{"compound": "wurtzite CoO(0001) with 5.7 bridging OH per nm² (a model of cobalt's native oxide)", "system": "reaction C2H5O* → C2H4 + OH* at a full inhibitor layer of ethanol (bound by EtOH + OH* → C2H5O* + H2O; 5.7 per nm²), 1.40 nm² cell", "method": "r²SCAN+rVV10", "remark": "this method missed its lab check on layers' densities and losses; the reference surface relaxed to a lower form", "maximum barrier from a local minimum on the reaction path [eV]": 2.08, "ΔE_des (gaseous product) [eV]": 0.92}
{"compound": "clean Mo(110) surface", "system": "reaction C8H18O3P* + H2 → OctPO3H2 + H* at a full inhibitor layer of octylphosphonic acid (bound by OctPO3H2 → PC8H18O3* + ½ H2; 5.9 per nm²), 1.54 nm² cell", "method": "r²SCAN+rVV10", "remark": "this method missed its lab check on layers' densities and losses; other bonds change too", "maximum barrier from a local minimum on the reaction path [eV]": 0.91, "reaction energy including product desorption, relative to the separated reactants [eV]": 1.68, "ΔE_des (gaseous product) [eV]": 0.59}